DFT results

[DFT-LDA] NiTi (space group P31m), pressure: 8 GPa: D(E) averaged from about 0.4 eV below to about 0.4 eV above EF = 1.114 states/eV per atom, largest local magnetic moment (spin contribution) = 0.001 Bohr magnetons